Computed values

At the DD-PBE0 on HSE06 geometries level, an As dopant on a Zn site in ZnO (zinc oxide) (charge +2, spin 1/2, about C3v symmetry, nucleus: Zn with 4 O at 1.93 to 2.09 Å, 3.33 Å from the atom with the most spin, mean of 6 alike) (remark: this charge is never the stable one) shows a quadrupole coupling eQVzz/h of ⁶⁷Zn of 23.8 MHz and a net spin on the atom (in its Voronoi cell) of 0.008 electrons.